Ga8CoZr2 (P4/mmm), (100)-oriented surface, non-spin-polarized by DFT (r2SCAN) -> surface formation energy 1.18 J/m^2
Ta2YBaN5 (P4/mmm) by HSEsol -> E_f -1.44 eV per atom
MoCu2PbO6 (Pbca) by r2SCAN+U -> largest atomic magnetic moment 0.65 μB, magnetization 0.00 T, energetic preference for ferromagnetism over the lowest-lying alternative ordering -4 meV per magnetic atom
GaHg2AgTe4 (I-4) by HSE06+D3 -> E_f -0.24 eV per atom
NdTaO4 (P2/c), start: r²SCAN by G0W0@r2SCAN (remark: 4f levels left out) -> r2SCAN-based G0W0 direct–fundamental gap difference 0.38 eV
Cu3K2Se3 (C2/m) by r2SCAN+rVV10, from the optical spectrum -> free-carrier plasma energy 1.70 eV
Ca2TiNbO6 (P21/c) by DFT (r2SCAN) -> signed spin polarisation of the current (majority +, minority −) 0.00 %, minimum plasma frequency over all directions 3.07 eV, free-carrier plasma frequency along the direction where it is highest 3.30 eV, product of bulk resistivity and electron mean free path 20.1 10⁻¹⁶ Ω m², resistivity–mean free path product along the most favorable axis 18.8 10⁻¹⁶ Ω m², worst-axis ρλ product 21.4 10⁻¹⁶ Ω m²
ZnB4N4 (P-3m1) by r2SCAN+rVV10 -> smallest eigenvalue of the plasma frequency tensor 0.04 eV, ω_p,mid/ω_p,max (principal values) 1, planar-surface α_s 67 %, luminous transmittance in daylight (10 nm film) 80 %, quasi-static Q_LSPR (−ε_1/ε_2) at 1550 nm 5.68, reflectivity at 1550 nm 65 %
Al2RuNi (P4/mmm) by DFT (r2SCAN) -> total magnetic moment per atom 0.00 Bohr magnetons per atom
NiCoMgLiGe2 (P4mm) by DFT (r2SCAN) -> electrical resistivity of a square nanowire 8 nm wide at 300 K (r2SCAN) 32.1 micro-ohm cm
GeAs2S (Pmn21) by r2SCAN+rVV10 -> compression modulus 31 GPa
HfSc3N4 (Pm-3m) by DFT-PBEsol -> mass per unit volume 6.88 g/cm^3, E_hull (compound itself excluded from the hull) -3 meV per atom, N(E_F) 0.14 per eV per atom